[optB88-vdW//rev-vdW-DF2] Al(CH3)2Cl adsorbed on Al-terminated Al3Ti(110) precovered with 3.6 CH3CH(CH3)O per nm², 1.4 nm² cell (remark: the same calculation in rev-vdW-DF2 missed its lab check on clean surfaces; the layer rearranges into a higher form than its reference, and a lower one may exist; an adsorbed state may be short-lived; an adsorbate has partly split; it binds differently on the clean surface): change in adsorption energy from the clean surface (positive if weaker) = -0.12 eV